First-principles data

| compound | symmetry | system | theory | remark | result |
|---|---|---|---|---|---|
| WMoSe2Te2 | - | neutral point defect V(Te) in a sheet, calculated in a cell of 36 atoms | TM | doubtful | ionization potential 5.07 eV |
| TiNb12Al3 | Pmmm | neutral Nb vacancy (site 2 of 5), 32-atom cell, from the pure elements | PBEsol | - | formation energy 2.31 eV |
| Y6Rh2AlIn5Ge4 | Amm2, orthorhombic | - | PET-OMAD-S (machine-learned potential) | - | bulk modulus 84 GPa |
| Y2InAlN4 | Pm, monoclinic | - | HISS | - | calculated widest gap near the Fermi level 2.680 eV; calculated gap between filled and empty levels 2.680 eV |